Calculated properties

Within HLE17, ruthenium on the aluminum site in B3 AlSb (1/16 substitution) is found to have a net spin magnetic moment per cell of 1 Bohr magnetons and a maximum site-projected spin moment of 0.815 Bohr magnetons. Bismuth on the scandium site (next to 3 Ge, 10 Sc and 2 Te) in hexagonal Sc10Ge3Te3 (P-62m, No. 189) (1/20 substitution) was studied in r2SCAN+rVV10+SOC, where its average DOS within approximately ±0.4 eV of the Fermi level equals 0.749 states/eV per atom. The (11-20) surface of TaAlN2 (P3m1) (4.7 Å film) was studied in AM05, where its electron work function equals 3.20 eV. Within PBEsol, orthorhombic Nb6Zr2VCr3 (Cmmm, No. 65) is found to have an average DOS within approximately ±0.4 eV of the Fermi level of 1.236 states/eV per atom, a polycrystalline shear modulus in the Voigt-Reuss-Hill approximation of 25.78 GPa, an isotropic Young's modulus in the Voigt–Reuss–Hill (VRH) scheme of 73.53 GPa, a max. Γ phonon freq. (computed cell) of 262.4 cm-1, a mixing energy relative to Nb2VCr and Nb2ZrCr in the P4/mmm structure of 37.30 meV atom⁻¹ and a Poisson's ratio (Voigt–Reuss–Hill average) of 0.426. A neutral Ta vacancy in TaW6Al (P4/mmm) (32-atom cell, from the pure elements) was studied in PBEsol, where its formation energy equals 4.02 eV. Within BLYP, the (100) surface of CaMnFeSi2 (I-4m2) (3.8 Å film) is found to have a maximum site-projected spin moment of 3.392 Bohr magnetons. The (0001) surface of VSn2 (P6222) (12.1 Å film) was studied in LDA, where its average DOS within approximately ±0.2 eV of the Fermi level equals 1.064 states/eV per atom, its spin polarisation in the vicinity of the Fermi level equals 11.11 % and its maximum site-projected spin moment equals 1.856 Bohr magnetons. The (101) surface of tetragonal BaScAs (P4/nmm, No. 129) (film thickness 15.9 Å) was studied in BEEF-vdW, where its computed energy band gap equals 0.00 eV. A neutral Sb-on-In antisite in In2GaAl3Sb6 (P-4m2) (24-atom cell, from the pure elements) was studied in LDA (remark: doubtful: it includes the strain energy of another functional's geometry), where its formation energy equals 1.45 eV. Within TASK, Th4PNAs2O2 (Pm) (remark: doubtful) is found to have a hole effective mass (harmonic mean over directions) of 0.788 m_e. IrRh2CoO8 (Cmmm) was studied in PBEsol, where its unit-cell parameter a equals 6.250 Å, its lattice parameter b equals 6.256 Å and its unit-cell parameter c equals 6.062 Å. Within HSE06, the (010) surface of Ti2NiAs (P21/m) (5.4 Å film) (remark: doubtful: it includes the strain energy of another functional's geometry) is found to have an E_surf of 2.06 J/m². Within r2SCAN+rVV10, selenium on the gallium site in wolframite-type GaTaO4 (P2/c, No. 13) (1/4 substitution) (remark: doubtful: differences from other cells or methods may come from unequal k-meshes, smearings or other settings) is found to have a maximum site-projected spin moment of 0.260 Bohr magnetons. Within PBEsol, the (100) surface of BaZnBiSb (I4/mmm) (11.3 Å film) is found to have an average DOS within approximately ±0.2 eV of the Fermi level of 0.439 states/eV per atom. Within HSE06, a neutral hafnium-on-tantalum antisite (site 2 of 5) in monoclinic HfTa7C8 (P2/m, No. 10) (supercell of 32 atoms) is found to have an average DOS within approximately ±0.4 eV of the Fermi level of 0.250 states/eV per atom. The (11-20) surface of Al5P2As2Sb (R3m) (6.0 Å film) was studied in r2SCAN, where its electron affinity equals 4.97 eV. Silver on the platinum site (site 3 of 4) in tetragonal Mg2RuPt9 (P4/mmm, No. 123) (1/18 substitution) was studied in r2SCAN, where its substitution energy E_sub equals 0.67 eV. Within r2SCAN+rVV10, chromium on the tantalum site in 1T-TaS2 (25% Cr-doped) is found to have an average DOS within approximately ±0.4 eV of the Fermi level of 0.311 states/eV per atom, a spin polarisation in the vicinity of the Fermi level of -6.03 %, a net spin magnetic moment per cell of 2.544 Bohr magnetons and a maximum site-projected spin moment of 2.680 Bohr magnetons. The (001) surface of tetragonal MgBi2O6 (P42/mnm, No. 136) (film thickness 4.9 Å) was studied in MVS, where its electron affinity equals 5.68 eV. Within r2SCAN, a neutral antimony-on-scandium antisite (site 2 of 3) in orthorhombic Sc5Sb4Se (Immm, No. 71) (supercell of 30 atoms) is found to have an average displacement of first-nearest-neighbor atoms away from the defect site of 0.038 Å and a largest displacement of a host atom of 0.081 Å. monoclinic CoPt3Ni2Al6 (C2/m, No. 12) was studied in r2SCAN (remark: not the ground state), where its unit-cell parameter a equals 7.278 Å, its lattice parameter b equals 12.64 Å and its unit-cell parameter c equals 4.216 Å. Within r2SCAN, tantalum on the cobalt site in tetragonal Co2B (I4/mcm, No. 140) (1/16 substitution) is found to have a unit-cell parameter a of 5.005 Å, a unit-cell parameter c of 4.266 Å, an average bond length at the dopant site (15 nearest neighbors) of 2.530 Å and a relative change in mean atomic volume of 3.525 %. Within PBEsol, the (110) surface of tetragonal MgY2Ag (P4/mmm, No. 123) (film thickness 7.8 Å) is found to have an electron work function of 3.57 eV. Within HISS, the (100) surface of monoclinic BaAg2SiSe2Te2 (C2, No. 5) (film thickness 3.7 Å) is found to have a computed minimum direct band gap of 2.893 eV. A neutral titanium vacancy defect (next to 4 Co, 4 Ru, 1 Ta and 5 Ti) in tetragonal Ti3Ta2Ru4Co (P4mm, No. 99) (supercell of 40 atoms) was studied in r2SCAN+SOC, where its average DOS within approximately ±0.4 eV of the Fermi level equals 0.710 states/eV per atom. Within MACE-MPA-0 (machine-learned potential), a neutral indium-on-magnesium antisite (next to 1 Ga, 7 In and 4 Mg) in monoclinic Mg4In3Ga2 (C2/m, No. 12) (relative to the pure elements, supercell of 36 atoms) is found to have a formation energy of 0.22 eV. The (001) surface of orthorhombic Gd2ZrO5 (Cmcm, No. 63) (film thickness 16.3 Å) was studied in r2SCAN, where its maximum site-projected spin moment equals 6.750 Bohr magnetons. Within MACE-MPA-0 (machine-learned potential), hexagonal CaMgAl (P-62m, No. 189) (remark: doubtful: it relaxed to a cell whose proportions differ from the given one's by over 8%) is found to have a polycrystalline shear modulus in the Voigt-Reuss-Hill approximation of 21.58 GPa, an isotropic Young's modulus in the Voigt–Reuss–Hill (VRH) scheme of 53.67 GPa, an elastic stiffness constant C11 of 57.62 GPa, an elastic stiffness constant C12 of 15.55 GPa, an elastic stiffness constant C13 of 29.85 GPa and an elastic stiffness constant C33 of 48.85 GPa. Within LAK, monoclinic ZnSc2SnN4 (Pm, No. 6) is found to have an effective mass of electrons of 0.22 m_e. Within PBEsol, a neutral ruthenium-on-cobalt antisite (site 2 of 2) in orthorhombic MoRu4Co3 (Cmm2, No. 35) (supercell of 32 atoms) is found to have an average DOS within approximately ±0.4 eV of the Fermi level of 1.089 states/eV per atom, a spin polarisation in the vicinity of the Fermi level of 0.98 %, a net spin magnetic moment per cell of 4.698 Bohr magnetons and a maximum site-projected spin moment of 0.625 Bohr magnetons. Within OFR2, cadmium on the calcium site in tetragonal CaZnPtGe2 (I-4m2, No. 119) (1/5 substitution) (remark: doubtful: it includes the strain energy of another functional's geometry) is found to have a substitution energy E_sub of 2.67 eV. Within DD-r2SCANH, titanium on the tungsten site in h-WO3 (P6/mmm, No. 191) (16.7% Ti-doped) (remark: doubtful: the moment doesn't fit the electron count, so bands are partly filled on this k-mesh) is found to have a computed largest spacing between adjacent energy levels near the Fermi level of 1.345 eV, a computed gap between the highest occupied and lowest unoccupied levels of 0.000 eV, a net spin magnetic moment per cell of 1 Bohr magnetons and a maximum site-projected spin moment of 0.211 Bohr magnetons. Measurements on WO3 (hexagonal, P6/mmm) find an optical gap of 3.17 eV (nanostructure, hydrothermal nanosheet film grown with 20% ethanol, UV-Vis Tauc plot).